Computed values

SnCdCu2O4 [#99] by rVV10 (remark: doubtful) => largest atomic spin magnetic moment 0.153 μB
Sn2ZnCuO6 [#146] by HSE06 => largest atomic spin magnetic moment 0.693 μB
YCr2Fe4Ge6 [Cmcm] by PBE => largest atomic spin magnetic moment 1.960 μB
MnTiPb2O6 [#225] by PBEsol (remark: not the ground state) => largest atomic spin magnetic moment 2.307 μB
NaLiCr2O4 [P2] by r2SCAN => largest atomic spin magnetic moment 2.860 μB
PtCrNa4F12 [#166] by HSE06 => largest atomic spin magnetic moment 1.644 μB
TiCoF6 [#225], -1.5% (001) biaxial strain by HSE06 (remark: not the ground state) => largest atomic spin magnetic moment 2.623 μB
Mn17Lu2C3 [#166] by PBE => largest atomic spin magnetic moment 1.730 μB